Q: What does r²SCAN give for Nd$_{3}$O$_{7}$Sb (space group Cmcm, No. 63)?
A: The Nd 5d electron count per atom (filled states) is 1.2, the VBM-referenced center of mass of the occupied Nd 5d partial DOS is -2.28 eV, the Sb 5s electron count per atom (filled states) is 0.7, the VBM-referenced center of mass of the occupied Sb 5s partial DOS is -7.83 eV, the Sb 5p electron count per atom (filled states) is 1.1 and the VBM-referenced center of mass of the occupied Sb 5p partial DOS is -4.43 eV.